{"compound": "CuMnBiSe3", "space_group": "P21/m", "system": "(010) surface, 3.9 Å film", "method": "HSE06", "remark": "not the ground state", "max. atomic spin moment ms [μB]": 4.516}
{"compound": "CrGeO₄", "space_group": "I4₁md, No. 109", "method": "HSE03", "max. atomic spin moment ms [μB]": 1.884}
{"compound": "CaVO₂", "space_group": "C2/m, No. 12", "method": "r2SCAN", "max. atomic spin moment ms [μB]": 2.290}
{"compound": "FeGeO₃ clinopyroxene (001) surface", "space_group": "C2/c, No. 15", "system": "10.0 Å thick", "method": "r2SCAN", "max. atomic spin moment ms [μB]": 3.541}
{"compound": "Ca₃RuO₆", "space_group": "R3̄, No. 148", "method": "TM", "max. atomic spin moment ms [μB]": 1.399}
{"compound": "Ca2NiO4", "space_group": "Fd-3m", "method": "PBEsol+SOC", "max. atomic spin moment ms [μB]": 1.949, "largest magnitude of the atomic orbital moment μL [μB]": 0.105}
{"compound": "MnSe2O5", "space_group": "C2/c", "system": "(001) surface, 10.2 Å film", "method": "LDA", "max. atomic spin moment ms [μB]": 4.781}
{"compound": "AcCuF₆ (112̄0) surface", "space_group": "R3̄m, No. 166", "system": "10.7 Å thick", "method": "PBEsol", "max. atomic spin moment ms [μB]": 1.068}
{"compound": "WMoVSe₆", "space_group": "Cm, No. 8", "system": "2D sheet, 1L nanosheet", "method": "r²SCAN+D3(BJ)", "max. atomic spin moment ms [μB]": 0.959}
{"compound": "Hf₂VS₄Se₂", "space_group": "C2/m, No. 12", "system": "2D sheet, number of layers: 2", "method": "HSE06+D3(BJ)", "max. atomic spin moment ms [μB]": 1.130}
{"compound": "NiTaO4", "space_group": "I41md", "system": "(110) surface, 11.6 Å film", "method": "HSE06", "max. atomic spin moment ms [μB]": 1.042}
{"compound": "TbH₂O₂Cl (010) surface", "space_group": "P2₁/m, No. 11", "system": "3.6 Å thick", "method": "PBEsol", "remark": "not the ground state", "max. atomic spin moment ms [μB]": 5.804}